A Ga atom occupying a Si lattice site (site 1 of 4) in SnSi₂C₃ (Cm) (site fraction 1/8) was studied in GGA-PBE, where its lattice constant a equals 17.15 Å, its lattice constant b equals 3.269 Å, its lattice constant c equals 5.677 Å, its mean distance from the doped site to its 4 nearest neighbours equals 2.064 Å and its change in volume per atom equals 1.419 %.
A neutral interstitial Li atom in Ga₂Al₂N₃P (P3m1) (supercell of 32 atoms) was studied in GGA-PBEsol, where its density of states within about 0.4 eV of the Fermi level equals 0.117 states/eV per atom.
TiNbSi₄ (Amm2) was studied in GGA-PBEsol, where its lattice constant a equals 3.576 Å, its lattice constant b equals 3.523 Å, its lattice constant c equals 13.58 Å, its density equals 4.913 g/cm³, its mean distance to the nearest neighbour equals 2.501 Å and its shortest distance between two atoms equals 2.409 Å.
Within GGA-PBEsol, an As atom occupying a Si lattice site (next to 4 Sn) in Sn₂GeSi (P3m1) (site fraction 1/8) is found to have a density of states within about 0.4 eV of the Fermi level of 0.210 states/eV per atom.
Within GGA-PBEsol, the TiHf₂NbC₄(010) surface (C2/m) (7.9 Å slab) is found to have a work function of 3.8 eV.
A neutral Sb vacancy in GaSb (I4̄m2) (biaxially strained by +3% in the (001) plane, supercell of 32 atoms, gallium-rich) was studied in GGA-PBE (remark: doubtful: it includes the strain energy of another functional's geometry), where its formation energy equals 2.3 eV.
A neutral N vacancy (next to 2 Si and 1 Ti) in TiSiN₂O (Cc) (supercell of 30 atoms) was studied in r²SCAN, where its net spin moment of the cell equals 1 μB and its largest spin moment on one atom equals 0.292 μB.
WMoS₄ (Cm) was studied in PBE+D3(BJ), where its hole mass (harmonic mean over directions) equals 0.663 m_e.
Nb2S5 (Pmmn) was studied in PET-OMAD-S (machine-learned potential), where its formation energy equals -0.7 eV per atom.
the chalcopyrite AgGaSe₂(110) surface (I4̄2d) (6.3 Å slab) was studied in GGA-PBEsol, where its mean distance to the nearest neighbour equals 2.423 Å, its distance between the film's outermost nuclei equals 4.987 Å and its shortest distance between two atoms equals 2.331 Å.
the RuNi₂Al₃(100) surface (Cmmm) (4.0 Å slab) was studied in PET-OMat-S (machine-learned potential), where its surface energy equals 1.9 J/m².
The (001) surface of HfZrN2 (I41/amd) (9.1 Å film) was studied in GGA-PBEsol, where its calculated band gap equals 0.0 eV.